With SevenNet-0 (machine-learned potential), we obtain for Al6Au5Ag3 (space group Amm2) a highest zone-centre vibration of the computed cell of 295.1 cm⁻¹ and an energy of mixing from Au4Al3 and Ag4Al3 in the I4/mmm structure of -24.46 meV/atom.

Calculations on TeSe3O8 (space group Pm) with MACE-MPA-0+D3(BJ) (machine-learned potential) yield a highest zone-centre vibration of the computed cell of 841.5 cm⁻¹.

Calculations on HgCd3As8 (space group C222) with PET-OMat-S (machine-learned potential) yield a highest zone-centre vibration of the computed cell of 243.2 cm⁻¹ and an energy of mixing from CdAs2 and HgAs2 in the I4122 structure of 2.553 meV/atom.

Calculations on Sc2La2O4SeS (space group Amm2) with SevenNet-0 (machine-learned potential) yield a highest zone-centre vibration of the computed cell of 597.1 cm⁻¹.